We ran DFT (LDA) on a two-dimensional structure of ordered ZrS0.5Se1.5 (on the lattice of Sn2SSe3) and found that its mean nearest-neighbour distance is 2.597 Å, its height difference Δz between the highest and lowest atoms is 3.134 Å and its avg. NN distance at the Zr site (6 neighbors) is 2.633 Å.